r²SCAN+D3(BJ) predicts that Ca3AlN [Pm-3m] has a DOS near E_F (about ±0.2 eV) of 0.638 states/eV per atom.

PBEsol predicts that PtMo [P4/nmm, #129] has a DOS near E_F (about ±0.2 eV) of 0.589 states/eV per atom, an average Fermi velocity of 5.549 10⁵ m/s, an unscreened plasma energy averaged over polarisation directions of 6.460 eV, an intraband plasma energy for polarisation parallel to the basal plane of 7.192 eV, an unscreened plasma frequency along c of 4.663 eV and a product of resistivity and electron mean free path, averaged over directions of 8.191 10⁻¹⁶ Ω m².

AM05 predicts that GaTi3C [Cmcm, #63] (uniaxial ε_[001] = -2.4%, ε_⊥ = 0) has a DOS near E_F (about ±0.2 eV) of 0.697 states/eV per atom.

PBEsol predicts that NiAs-type scandium monotelluride has a DOS near E_F (about ±0.2 eV) of 0.767 states/eV per atom, an average Fermi velocity of 3.446 10⁵ m/s, an unscreened plasma energy averaged over polarisation directions of 3.219 eV, an intraband plasma energy for polarisation parallel to the basal plane of 2.924 eV, an unscreened plasma frequency along c of 3.740 eV and a product of resistivity and electron mean free path, averaged over directions of 17.52 10⁻¹⁶ Ω m².

r2SCAN gives MoWSi2C4 [P3m1, #156] (under uniaxial strain of -1% in the [0001] direction) a DOS near E_F (about ±0.2 eV) of 0.367 states/eV per atom, a strain energy of 1.507 meV atom⁻¹ and an axial stress under uniaxial loading (tensile positive) of -4.283 GPa.

r²SCAN+SOC gives Ta3MoAs4 [C2] a DOS near E_F (about ±0.2 eV) of 0.442 states/eV per atom.

r²SCAN+D3(BJ) gives CaNaK2F6 [Fm-3m, #225] (pressure: 6 GPa) a DOS near E_F (about ±0.2 eV) of 1.783 states/eV per atom.

LDA (VWN) predicts that MgPdCuGa [F-43m] has a DOS near E_F (about ±0.2 eV) of 0.301 states/eV per atom and an average Fermi velocity of 10.94 10⁵ m/s.

HSE06 predicts that β-Ni4Mo (biaxial ε_∥ = +1.5%, (001) plane) has a DOS near E_F (about ±0.2 eV) of 0.586 states/eV per atom, a strain energy of 3.530 meV atom⁻¹ and an average in-plane normal stress (+ tensile, − compressive) of 3.462 GPa.

PBEsol predicts that Lu3MgO [Pm-3m, #221] has a DOS near E_F (about ±0.2 eV) of 0.454 states/eV per atom, an arithmetic mean of the Voigt and Reuss shear moduli of 56.65 GPa, a polycrystalline Young's modulus (Hill) of 138.1 GPa, an elastic stiffness constant C11 of 149.4 GPa, an elastic stiffness constant C12 of 48.05 GPa and an elastic stiffness constant C44 of 61.04 GPa.

HSE06 gives Co3MoSi4 [R3, #146] a DOS near E_F (about ±0.2 eV) of 0.255 states/eV per atom, an arithmetic mean of the Voigt and Reuss shear moduli of 113.6 GPa, a polycrystalline Young's modulus (Hill) of 289.9 GPa, an elastic stiffness constant C11 of 367.1 GPa, an elastic stiffness constant C12 of 124.0 GPa and an elastic stiffness constant C13 of 140.9 GPa.

PBEsol predicts that Cu2AgSiS4 [I-42m, #121] has a DOS near E_F (about ±0.2 eV) of 0.713 states/eV per atom, an arithmetic mean of the Voigt and Reuss shear moduli of 24.38 GPa, a polycrystalline Young's modulus (Hill) of 66.90 GPa, an elastic stiffness constant C11 of 108.4 GPa, an elastic stiffness constant C12 of 85.75 GPa and an elastic stiffness constant C13 of 74.38 GPa.